Pt on the Ni site (Pt_Ni) in Sn₄AgNi₂ in #166 (1 of 8 replaced) was studied in PBEsol, where its substitution energy equals -0.6 eV.
Sn on the Cr site (Sn_Cr) (12-fold site) in CrLaOSe₂ in #12 (1 of 6 replaced) was studied in MS-PBEl (remark: doubtful: it includes the strain energy of another functional's geometry), where its substitution energy equals 2.0 eV.
Within MACE-MPA-0 (machine-learned potential), Co on the Pd site (Co_Pd) (next to 4 Pd, 3 Zn and 4 Zr) in AlZnPd₄Zr₂ in #164 (1 of 16 replaced) is found to have a substitution energy of 0.9 eV.
Within SevenNet-l3i5+D3(BJ) (machine-learned potential), Rh substituting for Fe in epsilon-FeSi in P213 (1 in 32) is found to have a substitution energy of -0.1 eV.
Within PBEsol, Cd on the In site (Cd_In) (11-fold site) in In₃Cu₂ in #164 (1 of 18 replaced) is found to have a substitution energy of -0.2 eV.
Within PBEsol, B on the Si site (B_Si) in zircon-type ZrSiO₄ (1 of 8 replaced) is found to have a substitution energy of 3.8 eV.
Se on the S site (Se_S) (site 2 of 3) in CdAg₂GeS₄ in #31 (1 of 16 replaced) was studied in r2SCAN+D3(BJ)-ATM (remark: doubtful: it includes the strain energy of another functional's geometry), where its substitution energy equals 0.3 eV.
Bi on the Te site (Bi_Te) (site 4 of 4) in SnHfS₂Te₂ in #156 (1 of 12 replaced) was studied in HSE06+D3(BJ) (remark: doubtful: it includes the strain energy of another functional's geometry), where its substitution energy equals 1.7 eV.
Within HSE06, I on the Se site (I_Se) (site 4 of 6) in HgCd₅Se₆ in #8 (1 of 18 replaced) is found to have a substitution energy of 1.1 eV.
La on the Sr site (La_Sr) (next to 5 Ga and 2 Ge) in Ga₃Sr₄Ge in #25 (1 of 16 replaced) was studied in PBEsol, where its substitution energy equals -0.2 eV.
Ga substituting for Al in TaCu2Al in P4mm (1 in 8) was studied in optPBE-vdW, where its substitution energy equals 0.4 eV.
Within r2SCAN+SOC, Ta on the Zr site (Ta_Zr) in Ni₃IrZr₂Si₄ in #115 (1 of 8 replaced) is found to have a substitution energy of 2.0 eV.
Al on the Ta site (Al_Ta) (site 1 of 2) in 4Hb-TaS₂ in #194 (1 of 12 replaced) was studied in r2SCAN+D3(BJ), where its substitution energy equals 0.8 eV.
Al on the Sn site (Al_Sn) in SnCuAg₂S₄ in #82 (1 of 4 replaced) was studied in AM05 (remark: doubtful: it includes the strain energy of another functional's geometry), where its substitution energy equals -0.9 eV.
Within r2SCAN, Zn on the Bi site (Zn_Bi) in BiYO₃ in #15 (1 of 8 replaced) is found to have a substitution energy of 1.6 eV.
Within r2SCAN, Ag on the Al site (Ag_Al) (site 1 of 2) in D022 Al₃Nb (1 of 27 replaced) is found to have a substitution energy of 1.7 eV.
Bi on the Cu site (Bi_Cu) in CuAu-type InCuS₂ (1 of 8 replaced) was studied in PET-OMat-S (machine-learned potential), where its substitution energy equals 2.1 eV.
Sc on the Hf site (Sc_Hf) (site 1 of 2) in ordered Hf₀.₇₅Zr₀.₂₅C in #123 (1 of 12 replaced) was studied in PBEsol, where its substitution energy equals 1.1 eV.
Pd on the Ir site (Pd_Ir) in CuAu-type IrNb (1 of 16 replaced) was studied in HSE06 (remark: doubtful: it includes the strain energy of another functional's geometry), where its substitution energy equals 0.4 eV.
Within PBEsol, F on the C site (F_C) in AgBC₄N₄ in #215 (1 of 12 replaced) is found to have a substitution energy of 2.1 eV.
Cd substituting for Ga (next to 1 As and 3 P) in Ga3P2As in P63mc (1 in 24) was studied in MACE-MPA-0 (machine-learned potential), where its substitution energy equals 0.8 eV.
W on the vanadium site (W_V) in L12 Co₃V (1 of 8 replaced) was studied in r2SCAN+SOC, where its substitution energy equals 0.6 eV.
Within r2SCAN, Mg on the Zn site (Mg_Zn) (next to 3 Pd) in Zn₂CuPdBa₄ in #187 (1 of 8 replaced) is found to have a substitution energy of 0.5 eV.
Within PET-OMat-S (machine-learned potential), Ba on the Sr site (Ba_Sr) in Cu₂SrB₂O₆ in #140 (1 of 4 replaced) (remark: not the ground state) is found to have a substitution energy of 0.2 eV.